monoclinic Pb(SH)Br (C2/m, No. 12) | r2SCAN+rVV10 shifted to the HSE06 gap | long-wavelength refractive index: 2.38 | high-frequency dielectric constant: 5.65 | refractive index n (λ = 589 nm): 2.52 | birefringence Δn at long wavelengths: 0.063 | birefringence Δn at 589 nm: 0.080 | constringence: 12
orthorhombic ZrNbP (Pnma, No. 62) | DFT-r2SCAN (remark: metallic, and in good metals electrons carry most of the heat) | electronic thermal conductivity from the Wiedemann–Franz law at 300 K: 20 W/(m·K) | B/G: 1.68 | longitudinal elastic wave velocity (vl): 6.81 km/s | transverse elastic wave velocity vt: 3.92 km/s | Debye velocity: 4.35 km/s | Debye temperature (ΘD): 503 K | lower limit of lattice thermal conductivity: 1.2 W/(m·K)